ordered Hf0.5Zr0.5O2 in Cmmm, boron-for-hafnium substitution | r²SCAN (remark: this charge state isn't settled) | on-site magnetic moment of B in the +2 charge state, integrated over the PAW sphere -0.01 μ_B
C in Fd-3m, boron in an interstitial position | r²SCAN (remark: the spin is unsure; a lower state may be missing; the guest may have taken a host atom's site; this charge state isn't settled) | on-site magnetic moment of B in the 0 charge state, integrated over the PAW sphere -0.01 μ_B | on-site magnetic moment of B in the -2 charge state, integrated over the PAW sphere 0.02 μ_B
HfO2 in P42/nmc, B on Hf's site | r²SCAN (remark: this charge state isn't settled) | on-site magnetic moment of B in the +2 charge state, integrated over the PAW sphere -0.01 μ_B
tetragonal OSn, boron-for-oxygen substitution | r2SCAN+rVV10 (remark: this charge state isn't settled) | on-site magnetic moment of B in the +2 charge state, integrated over the PAW sphere 0.10 μ_B
alpha-Ga2O3 in R-3c, B on Ga's site | r²SCAN (remark: this charge state isn't settled) | on-site magnetic moment of B in the +3 charge state, integrated over the PAW sphere -0.01 μ_B
rhombohedral YOF in R-3m, interstitial B | r²SCAN (remark: the spin is unsure; a lower state may be missing) | on-site magnetic moment of B in the 0 charge state, integrated over the PAW sphere 0.30 μ_B | on-site magnetic moment of B in the -1 charge state, integrated over the PAW sphere 0.38 μ_B | on-site magnetic moment of B in the -2 charge state, integrated over the PAW sphere 0.23 μ_B